Simulation summary

TbCu2Al3 (P6/mmm)
functional: DFT-HSE06
volume per atom: 16.7 Å3/atom

Mg4SnS3Se2 (Imm2)
functional: HISS
volume per atom: 20.2 Å3/atom

rhombohedral Zn<sub>3</sub>InAlS<sub>6</sub> (R3m, #160)
functional: rVV10
volume per atom: 21.1 Å3/atom

orthorhombic TiSiO<sub>4</sub> (Cmmm, #65), at 15 gigapascals
functional: DFT-PBEsol
volume per atom: 8.6 Å3/atom

orthorhombic Nb<sub>3</sub>Mo<sub>2</sub> (Fmmm, #69)
functional: DFT-HSE06
volume per atom: 16.7 Å3/atom

hexagonal LuNiAs (P6<sub>3</sub>/mmc, #194)
functional: vdW-DF-cx
volume per atom: 17.0 Å3/atom

Fr2BaCl4 (I4/mmm)
functional: PET-MAD-S 1.6 (machine-learned potential)
volume per atom: 45.5 Å3/atom

tetragonal NbPt (P4/mmm, #123)
functional: DFT (LDA)
volume per atom: 15.5 Å3/atom